Calculated properties

PET-OMat-S (machine-learned potential) gives La2ScFeO6 (space group P4/mmm) (remark: without LO-TO splitting) a highest Γ-point phonon frequency of 692 1/cm.